First-principles data

Cu(Ag) alloy at 450 K / DFT (r2SCAN) / free energy of grain boundary segregation -0.385 eV / ΔE<sub>seg</sub> (deepest site) -0.613 eV / solute relaxation volume 6.21 Å³
W in Ni at 600 K / DFT (r2SCAN) / free energy of grain boundary segregation -0.230 eV / ΔE<sub>seg</sub> (deepest site) -0.294 eV / solute relaxation volume 5.21 Å³
Cu(In) alloy at 500 K / DFT (r2SCAN) / free energy of grain boundary segregation -0.587 eV / ΔE<sub>seg</sub> (deepest site) -0.925 eV / solute relaxation volume 9.81 Å³
Cu(P) alloy at 800 K / DFT (r2SCAN) / free energy of grain boundary segregation -0.831 eV / ΔE<sub>seg</sub> (deepest site) -1.05 eV / solute relaxation volume 1.30 Å³
Ag(Mn) alloy at 850 K / DFT (r2SCAN) / free energy of grain boundary segregation -0.027 eV / ΔE<sub>seg</sub> (deepest site) -0.025 eV / solute relaxation volume -1.14 Å³
Ag(Cl) alloy at 750 K / DFT (r2SCAN) / free energy of grain boundary segregation -0.470 eV / ΔE<sub>seg</sub> (deepest site) -0.677 eV / solute relaxation volume 6.50 Å³
Ag(As) alloy at 550 K / DFT (r2SCAN) / free energy of grain boundary segregation -0.214 eV / ΔE<sub>seg</sub> (deepest site) -0.535 eV / solute relaxation volume 1.90 Å³
O in Al at 400 K / DFT (r2SCAN) / free energy of grain boundary segregation -0.214 eV / ΔE<sub>seg</sub> (deepest site) -0.207 eV / solute relaxation volume 9.61 Å³